[r²SCAN] HgNi2S3 (P-3m1): compression modulus = 67 GPa
[r²SCAN] CuZrGeSi (P4/nmm, No. 129): compression modulus = 131 GPa
[r²SCAN] Sn3PtSr3 (C2/m, No. 12): compression modulus = 46 GPa
[r²SCAN] Al3Cu2 (P-3m1, No. 164): compression modulus = 117 GPa